Task: estimate the DFT (LDA) result for a neutral oxygen vacancy defect (VO) (2-fold site) in La2Si3O9 [P63/m, #176] (pure-element reservoirs, 28-atom supercell).
Answer: defect formation energy 5.83 eV

Task: estimate the DFT (LDA) result for zinc substituting for gallium (ZnGa) in InGaSe2 [P-3m1, #164] (1-in-8 doping, with -1.2% equibiaxial strain parallel to (0001)) (remark: doubtful: it includes the strain energy of another functional's geometry).
Answer: substitution energy 0.47 eV